Calculated properties

r2SCAN ΔSCF on r2SCAN+rVV10 geometries predicts that a surface Hf atom (bonded to 6 O, and to N of the adsorbate; 1.8 Å below the adsorbate-free surface's top heavy atom) beside the adsorbed product of the step O-Sn(NMe2)3* + H2O → O-Sn(NMe2)2(OH)* + HNMe2 (earlier: Sn(NMe2)4 binds at O-H and loses NMe2 as HNMe2) on hydroxylated monoclinic HfO₂ (-111) facet with 2.3 terminal OH and 2.3 μ-OH groups per nm² (surface coverage 0.76 nm⁻²) (remark: its lab check passed, but had no case like this; its calibration, in a metal, may not carry over; the product may have lower forms; less sure for a transition metal in a compound) has a Hf 4f7/2 BE (vs. E_vac of the adsorbate-free surface, one-point calibration to experiment) of 21.41 eV.